First-principles data

Si(100)-(2×1), with one F on each dimer atom, Al atom (bonded to 3 C, and to F of the surface) of intact adsorbed AlMe3, coverage 0.85 per nm² | PBEsol ΔSCF on r²SCAN+rVV10 geometries (remark: its lab check passed, but had no case like this; its calibration, in a metal, may not carry over; at best metastable, as a reacted form is lower) | Al 2p3/2 core-level binding energy (CLBE, from the surface's pre-adsorption vacuum level, aligned to one measured peak) 78.01 eV
(101)-oriented α-cristobalite SiO₂ with a single-silanol surface concentration of 4.9 × 10¹⁴ cm⁻², Al atom (in AlCl; bonded to Cl, and to 3 O of the surface) of the adsorbed product of the step O-H* + O-AlCl2* → (O)2AlCl* + HCl (earlier: AlCl3 monomer binds at O-H and loses Cl as HCl), at a coverage of 0.61/nm² | PBEsol ΔSCF on r²SCAN+rVV10 geometries (remark: its lab check passed, but had no case like this; its calibration, in a metal, may not carry over; the product may have lower forms) | Al 2p3/2 core-level binding energy (CLBE, from the surface's pre-adsorption vacuum level, aligned to one measured peak) 80.61 eV
AlN(0001) with a 3:4 ratio of adsorbed F to top-layer Al, surface Al atom (bonded to F and 3 N; 1.7 Å below the adsorbate-free surface's top heavy atom) beside intact adsorbed SiH4, at a coverage of 1.00/nm² | PBEsol ΔSCF on r²SCAN+rVV10 geometries (remark: its lab check passed, but had no case like this; the slab has an unscreened polarization field; the slab's own field lowers the top's lines by roughly 0.55 eV against the substrate's; its calibration, in a metal, may not carry over; a bond of the surface opens) | Al 2p3/2 core-level binding energy (CLBE, from the surface's pre-adsorption vacuum level, aligned to one measured peak) 79.56 eV
uncovered (110) face of tungsten, Al atom (bonded to 3 Cl, and to 3 W of the surface) of intact adsorbed AlCl3, at a coverage of 0.88/nm² | RPBE ΔSCF on r²SCAN+rVV10 geometries (remark: its lab check passed, but had no case like this; its calibration, in a metal, may not carry over; at best metastable, as a reacted form is lower) | Al 2p3/2 core-level binding energy (CLBE, Fermi-level reference, aligned to one measured peak) 73.77 eV
bare α-Al2O3(0001), surface Al atom (bonded to 3 O, and to Cl of the adsorbate; 0.3 Å above the adsorbate-free surface's top heavy atom; one of 3 alike) beside intact adsorbed NbCl5, coverage 0.73 per nm² | r²SCAN ΔSCF on r²SCAN+rVV10 geometries (remark: its lab check passed, but had no case like this; its calibration, in a metal, may not carry over; at best metastable, as a reacted form is lower) | Al 2p3/2 core-level binding energy (CLBE, from the surface's pre-adsorption vacuum level, aligned to one measured peak) 78.88 eV
Ge(100)-(2×1) with one OH and one H coadsorbed on each dimer in a non-alternating arrangement along the row, Al atom (in C2H6Al; bonded to 2 C, and to 2 O of the surface) of the adsorbed product of the step O-H* + AlMe3 → O-AlMe2* + CH4, at a coverage of 0.78/nm² | PBEsol ΔSCF on r²SCAN+rVV10 geometries (remark: its lab check passed, but had no case like this; its calibration, in a metal, may not carry over; the product may have lower forms) | Al 2p3/2 core-level binding energy (CLBE, from the surface's pre-adsorption vacuum level, aligned to one measured peak) 77.24 eV
Si0.5Ge0.5(100)-(2×1), with one Cl on each dimer atom, Al atom (in CH3AlCl; bonded to C and Cl, and to 2 Cl of the surface) of reacted AlMe2Cl (split into CH3AlCl2 (with Cl from the slab, on Cl) and CH3 (on Si)), coverage 0.82 per nm² | PBEsol ΔSCF on r²SCAN+rVV10 geometries (remark: its lab check passed, but had no case like this; one random arrangement of the alloy; its calibration, in a metal, may not carry over; other products may be lower) | Al 2p3/2 core-level binding energy (CLBE, from the surface's pre-adsorption vacuum level, aligned to one measured peak) 79.50 eV
pristine GaN(101̄0), Al atom (bonded to 2 C, and to N of the surface) of intact adsorbed AlMe3, at a coverage of 1.01/nm² | r²SCAN ΔSCF on r²SCAN+rVV10 geometries (remark: its lab check passed, but had no case like this; partly dissociated, with a bond stretched by over 18%; its calibration, in a metal, may not carry over; at best metastable, as a reacted form is lower) | Al 2p3/2 core-level binding energy (CLBE, from the surface's pre-adsorption vacuum level, aligned to one measured peak) 78.54 eV
non-crystalline Ta₂O₅ carrying 4.7 OH per nm² of surface, Al atom (in AlCl2; bonded to 2 Cl, and to 3 O of the surface) of the adsorbed product of the step O-H* + AlCl3 → O-AlCl2* + HCl, at a coverage of 0.79/nm² | r²SCAN ΔSCF on r²SCAN+rVV10 geometries (remark: its lab check passed, but had no case like this; one small patch, and a learned potential made the glass; the surface is metastable, as it has a lower form; its calibration, in a metal, may not carry over; the product may have lower forms) | Al 2p3/2 core-level binding energy (CLBE, from the surface's pre-adsorption vacuum level, aligned to one measured peak) 79.21 eV
uncovered (111) face of aluminum, surface Al atom (bonded to 7 Al, and to C of the adsorbate; 0.4 Å above the adsorbate-free surface's top heavy atom) beside intact adsorbed CoCp(CO)2, at a coverage of 0.91/nm² | r²SCAN ΔSCF on r²SCAN+rVV10 geometries (remark: its lab check passed, but had no case like this; partly dissociated, with a bond stretched by over 18%) | Al 2p3/2 core-level binding energy (CLBE, Fermi-level reference, aligned to one measured peak) 72.67 eV | Al 2p3/2 chemical shift referenced to the substrate's own Al 2p3/2 line 0.02 eV | Al 2p3/2 BE shift from the substrate line (initial-state part only) -0.02 eV | Al 2p3/2 core-level shift from the substrate line (final-state part only) 0.04 eV
Ru(0001), with a full layer of H in fcc hollows, Al atom (bonded to 3 H and N, and to 3 Ru of the surface) of intact adsorbed AlH3(NMe3), coverage 0.99 per nm² | r²SCAN ΔSCF on r²SCAN+rVV10 geometries (remark: its lab check passed, but had no case like this; its calibration, in a metal, may not carry over) | Al 2p3/2 core-level binding energy (CLBE, Fermi-level reference, aligned to one measured peak) 73.13 eV
adsorbate-free β-Si₃N₄(101̄0), Al atom (in CH3Al; bonded to C, and to 3 N of the surface) of reacted AlMe3 (split into CH3Al (on N) and 2 × CH3 (on Si)), at a coverage of 0.76/nm² | r²SCAN ΔSCF on r²SCAN+rVV10 geometries (remark: its lab check passed, but had no case like this; its calibration, in a metal, may not carry over; other products may be lower) | Al 2p3/2 core-level binding energy (CLBE, from the surface's pre-adsorption vacuum level, aligned to one measured peak) 79.61 eV